Q: What does HSE06 give for Bi on P's site in free-standing monolayer phosphorene (remark: such sites, shapes and spins missed their lab check)?
A: The net spin moment (charge 0) is 0.0 μB, the distance from the Bi atom to its nearest neighbour, P (charge 0) is 2.62 Å and the Bader charge of the Bi atom (charge 0) is 0.73 e.

Q: What does r2SCAN+rVV10 give for the reaction SiH2Cl2(g) → SiHCl2* + H* (dissociative adsorption; SiHCl2 goes to the Ge atom and H to the Si atom) at the two atoms of one dimer (bare Si and bare Ge) on H/Si(001)-(2×1), H-covered everywhere but the reaction site (2.36 nm² supercell)?
A: The Si-Ge distance at the transition state (a bond that the reaction forms) is 2.80 Å, the H-Si distance at the transition state (a bond that the reaction forms) is 1.62 Å, the Si-H distance at the transition state (a bond that the reaction breaks) is 1.66 Å and the lower bound on the transition state's imaginary frequency is 62 cm-1.

Task: estimate the r2SCAN + Boltzmann transport with a constant mean free path result for beta-molybdenum ditelluride (r2SCAN-optimized geometry with lattice parameters b < a < c) (remark: not checked against measurements; without dispersion, so weakly bound layers or chains may lie too far apart).
Answer: transverse orbital magnetoresistance Δρ/ρ (averaged over three axes, with field times mean free path at 100 T nm) 5.3 %, transverse orbital magnetoresistance Δρ/ρ (averaged over three axes, with field times mean free path at 1000 T nm) 160 %, longitudinal orbital magnetoresistance Δρ/ρ (averaged over three axes, with field times mean free path at 100 T nm) 1.2 % and longitudinal orbital magnetoresistance Δρ/ρ (averaged over three axes, with field times mean free path at 1000 T nm) 15 %

Task: estimate the r2SCAN+rVV10 result for one Ni atom on free-standing monolayer 1H-WS2 with two neighbouring S vacancies in the upper face (where it lands from below) (remark: this method missed its lab check).
Answer: height above the sheet's mid-plane -2.52 Å